First-principles data

triclinic Al3As5Ga3Sb (space group P1, No. 1)
functional: r2SCAN
lattice constant a: 4.073 Å
lattice constant b: 7.048 Å
lattice constant c: 10.77 Å

orthorhombic molybdenum digermanide, (100) slab, 9.5 Å slab
functional: optB86b-vdW
density of states within about 0.2 eV of the Fermi level: 0.589 states/eV per atom

tetragonal lutetium nickel borocarbide (LuNi2B2C) (space group I4/mmm, No. 139), (100) slab, 6.9 Å slab
functional: PBEsol
mean distance to the nearest neighbour: 1.814 Å
distance between the film's outermost nuclei: 5.374 Å
shortest distance between two atoms: 1.456 Å

trigonal MgO2Zn (space group P3m1, No. 156), (11-20) slab, 8.2 Å slab
functional: PBEsol
surface energy: 1.25 J/m²

alpha-antimony telluride, free-standing 2D crystal, 3-layer stack
functional: r2SCAN
ionization energy: 4.74 eV

Mg4ZnCd3Te8 (space group R3m)
functional: PET-OMat-S (machine-learned potential)
formation energy: -0.67 eV per atom

monoclinic Mo2S3Se (space group Cm, No. 8), free-standing 2D crystal, layer count 1
functional: rev-vdW-DF2
mean distance to the nearest neighbour: 2.427 Å
height between the outermost atoms: 3.295 Å
lattice constant a: 3.198 Å
lattice constant b: 5.533 Å

Br4Cl2Mg3, free-standing 2D crystal
functional: PW91
formation energy: -1.75 eV per atom